Fm-3m VN(100) on Fm-3m Cu(111), fit 3 was studied in r2SCAN+rVV10, where its work of separation equals 1.70 J/m², its shortest distance across equals 2.13 Å and its contact potential equals -1.12 eV.
A (1 1 0) slab of Ta5Ga2N [No. 139] was studied in r2SCAN, where its work function equals 3.9 eV.
Within r2SCAN+rVV10, Er2Ta3Ir15 [No. 123] (partner: Cu(001)) is found to have a work of adhesion to Cu(001) by r2SCAN+rVV10 of 4.17 J/m² and a wetting ratio with Cu(001) by r2SCAN+rVV10 of 1.02.
Within r2SCAN+rVV10, the cubic NaCl(110)/orthorhombic La3TaO7(001) interface, fit 2 is found to have a shortest distance across of 2.37 Å and an interface dipole of 0.667 eV.
Within r2SCAN with HSE06 band edges, LaSi on Si(001) is found to have an electron barrier of 0.222 eV and a hole barrier of 0.897 eV.
the cubic Laves phase PrPt2(111)/hexagonal Li3As(0001) interface was studied in r2SCAN+rVV10, where its shortest distance across equals 2.40 Å and its interface dipole equals 1.04 eV.
P41212 SiO2(001) on Fd-3m C(100) was studied in r2SCAN+rVV10, where its work of separation equals 3.28 J/m², its shortest distance across equals 1.40 Å and its interface dipole equals 1.15 eV.
Within r2SCAN+rVV10 with HSE06 band edges, Nb(110) on Al2O3(11−20) (corundum structure) is found to have an electron barrier of 3.01 eV.
Pm-3m KZnF3(100) on P4/nmm BaHfN2(001) was studied in r2SCAN+rVV10 with HSE06 band edges, where its valence offset (film less substrate) equals -3.42 eV and its conduction offset (film less substrate) equals 0.812 eV.
Within r2SCAN+rVV10, the cubic PbSe(110)/chalcopyrite CuInTe2(110) interface is found to have a work of separation of 0.783 J/m², a shortest distance across of 2.46 Å and an interface dipole of -0.480 eV.
Hf4Os3Zn [P4/mmm] was studied in r2SCAN, where its magnetic moment equals 0.0 μB per atom.
the hexagonal Pt2Ge(10-11)/hexagonal AlN(10-10) interface was studied in r2SCAN+rVV10 (remark: this method failed a lab check: work of separation), where its work of separation equals 2.39 J/m².
Within r2SCAN+rVV10, Co(0001) on ZrSiO4(100) (zircon type) is found to have a spacing of 1.83 Å.
Within r2SCAN+rVV10 with HSE06 band edges, cubic SrO(100)/tetragonal Ba4As2O(001), fit 2 is found to have a valence offset (film less substrate) of -2.27 eV and a conduction offset (film less substrate) of 1.38 eV.
Within r2SCAN+rVV10, Fm-3m Au(111) on Fd-3m Mg2GeO4(111) is found to have a shortest distance across of 2.12 Å and an interface dipole of -0.461 eV.
Within r2SCAN+rVV10, the cubic CsF(100)/orthorhombic SrN6(001) interface is found to have a work of separation of 0.277 J/m², a shortest distance across of 2.34 Å and an interface dipole of -1.50 eV.
Within r2SCAN+rVV10 with HSE06 band edges, cubic BaSnO3(100)/monoclinic Li3TaO4(001) is found to have a valence offset (film less substrate) of 0.377 eV and a conduction offset (film less substrate) of -3.20 eV.
cubic LaPt2(111)/α-B6O(0001) was studied in r2SCAN+rVV10 with HSE06 band edges (remark: this method failed a lab check: a barrier's change between two metals on one substrate), where its electron barrier equals 0.525 eV and its hole barrier equals 2.28 eV.
the Tl(10-10)/WSSe monolayer (S side down) junction was studied in r2SCAN+rVV10, where its unrelaxed work of separation equals 0.417 J/m², its spacing equals 2.98 Å, its work function of the contact equals 3.64 eV and its change of vacuum level on adding the sheet equals -0.0432 eV.
rock-salt NaI(100)/half-Heusler YPtSb(110) was studied in r2SCAN+rVV10 with HSE06 band edges, where its valence offset (film less substrate) equals -2.77 eV and its conduction offset (film less substrate) equals 1.05 eV.
the β-(AlxGa1−x)2O3 (x = 0.125)/β-(AlxIn1−x)2O3 (x = 0.75) interface, (001) orientation, at the in-plane lattice constant of β-Al0.75In0.5Ga0.75O3 was studied in a dielectric-dependent hybrid + spin-orbit coupling, where its electron barrier from the first layer into the second equals 0.644 eV, its theoretical first layer's gap equals 4.95 eV and its theoretical second layer's gap equals 5.99 eV.
Within r2SCAN, GaP(001) contacted by Os is found to have an interface energy of 1.77 J/m².
Within r2SCAN+rVV10, the fcc Pt(111)/hexagonal BN(0001) interface (remark: this method failed a lab check: work of separation) is found to have a work of separation of 0.588 J/m².
I41/amd GdVO4(100) on I41/amd LuVO4(100) was studied in r2SCAN+rVV10, where its work of separation equals 1.64 J/m², its shortest distance across equals 2.24 Å and its interface dipole equals -0.178 eV.